HSE06 with charged-cell correction predicts that WSe$_2$ doped to 10^20.65 cm⁻³ with tantalum, grown at 1100 °C in 10^−3.5 bar of hydrogen with the anion chemical potential a fraction 0.3 of the way from the anion-poor to the anion-rich limit, and subsequently annealed at 425 °C has an acceptor level of 0.151 eV. HSE06 trap levels in multiphonon rate equations with Poisson's equation gives F on a 3-fold site in a 3.2 nm HfO$_2$ film over a 1.3 nm SiO$_2$ interfacial layer with a +0.2 V dipole layer a log10 of the threshold drift in mV of -0.941. r²SCAN predicts that monoclinic AlS$_4$SiTl (#3) has a volume of 25.1 Å³/atom. PBEsol gives Si$_5$Ge$_3$ on −2%-strained SiGe$_3$ a size of the barrier's strain of 0.397 %. PBE gives the cubic Ba$_2$Ru (331) surface (#225) (remark: perhaps lowered by a distortion) a surface energy of 0.31 J/m2. r2SCAN+rVV10 gives the monoclinic Li$_2$O$_4$PbZn (111) surface (#10) a semilocal ionisation energy of 5.56 eV and a semilocal electron affinity of 4.05 eV. r²SCAN gives rock-salt LaS a density of 5.56 g/cm³, an energy above competing phases of -132 meV/atom, a cohesive energy of 5.88 eV/atom and a states at Fermi level of 0.59 per eV per atom. In the lab, LaS (Fm-3m) shows a density of 5.61 g/cm³ (cubic, 298 K) and a cohesive energy of 281 kcal/mol (298 K). HSE06 gives BaSnI4 (C2/m) a computed least direct gap of 3.19 eV. r²SCAN gives the CsCl-type RhZn (210) surface a work function of 4.46 eV. r²SCAN predicts that TlBi2CuS4 (Cmc21) has a volume of 25.1 Å³/atom. VASP (HSE06 on PBE+U geometries) gives the mercury impurity in a 400-nanometer Ga$_{14}$In$_{22}$N$_{36}$ film doped to a level of 1 × 10¹⁷ per cubic centimeter a log10 of the SRH lifetime of -9.22 s, an open-circuit voltage of 0.882 V and a solar efficiency of 8.00 %. VASP (LDA) gives 15 nm of germanium doped to 4×10²⁰ cm⁻³ with phosphorus over a background gallium concentration of 1×10¹⁷ cm⁻³ following a 50 s anneal at 800 °C an active dopant at the surface of 7.38 10¹⁹ cm⁻³. HSE06 gives tetragonal Na$_2$O$_3$Pt$_2$ (#92) a computed least direct gap of 2.63 eV. PBEsol barriers and modes in the five-frequency model gives Si impurity in Al at 190 °C and +0.7 GPa (remark: positive pressure is hydrostatic tension) a log10 of the solute's D in cm²/s of -15.33. PBE predicts that cubic Ir$_3$Th (#221) has a computed band gap of 0.00 eV. Measurements on Ir3Th (phase not stated) find a band gap of 0 eV (a metal, no gap). vdW-DF-cx gives orthorhombic ClRhTe (#59) a volume of 23.2 Å³/atom. r²SCAN predicts that orthorhombic CaF$_6$Mg$_2$ (#60) has a density of 3.19 g/cm³, an energy above competing phases of 23 meV/atom and a cohesive energy of 5.14 eV/atom. learned potential, on a structure that it relaxed and DFT didn't predicts that the ErNi2Sn (0001) surface (No. 194) has an adsorption energy of H by a learned potential, which relaxed the structure of -0.89 eV, an adsorption energy of CH3 by a learned potential, which relaxed the structure of 0.07 eV and an adsorption energy of H less that of CH3 by a learned potential, which relaxed the structure of -0.96 eV. r²SCAN gives hexagonal Pt$_2$ScSn (#194) a magnetic moment of 0.00 μB/atom. r²SCAN predicts that triclinic O$_5$SbTa (#2) has an electronic permittivity by r2SCAN of 4.43. r²SCAN predicts that cubic TbTe (#225) has a density of 8.11 g/cm³, an energy above competing phases of 34 meV/atom and a states at Fermi level of 0.55 per eV per atom. r2SCAN+rVV10 predicts that monoclinic F$_8$SbTl (#4) has a density of 4.68 g/cm³ and a cohesive energy of 3.50 eV/atom. r²SCAN predicts that the (100) surface of LiCoO2 (Fd-3m) (no spin) has a surface energy of 1.40 J/m2. r²SCAN gives Sr2Ir3Ge (R-3m) a density of 11.98 g/cm³, a cohesive energy of 5.22 eV/atom and a states at Fermi level of 0.53 per eV per atom.